Computed values

crystal  symmetry  case  method  result
C1 Ge1 Si2  No. 31  biaxially strained by -1.5% in the (001) plane  GGA-PBE  distance from carbon to the furthest atom in its first coordination sphere 1.992 Å; ε$_⊥$ (normal to the (001) plane) 1.193 %
Ge1 Si2  No. 164  biaxially strained by +2% in the (0001) plane  r²SCAN  direction-averaged hole mass m$_h$ (harmonic mean) 0.210 m_e; energy relative to the unstrained structure 10.88 meV/atom; average in-plane stress (tensile positive) 3.997 GPa